* BiScS3 in P21/m: HSE calculated least direct gap 2.04 eV